DFT results

C4HfTa3 in Pm-3m / SevenNet-0 (machine-learned potential) / K0 318 GPa
rock-salt HgTe / PBEsol / K0 61 GPa [expt.: HgTe (zincblende, F-43m): bulk modulus 43 GPa]
Ge2STe in P4/mmm / rev-vdW-DF2 / K0 54 GPa
RuCo2NiSi8 in P4/mmm / SevenNet-l3i5 (machine-learned potential) / K0 172 GPa
CdHgTe2 in Pmn21 / PET-MAD-S 1.6 (machine-learned potential) / K0 39 GPa
tetragonal FeTe in P4/nmm / rVV10 (remark: doubtful: the cells may be in different spin or electronic states, so their differences needn't come from the stated change) / K0 43 GPa
cubic double perovskite Ba2NbO6Y / PBE / K0 135 GPa
cubic O3PbZr / PBEsol / K0 170 GPa [expt.: O3PbZr (orthorhombic (I), Pbam): bulk modulus 154 GPa (Birch-Murnaghan fit with K' fixed at 4, high-pressure X-ray diffraction)]
CO4Si in F-43m / r2SCAN / K0 192 GPa